Crystal, Space group, Theory, Electronic DOS in a window of about ±0.2 eV centered on the Fermi energy [states/eV per atom]
Ca4Ni, Pm-3m, HISS, 0.575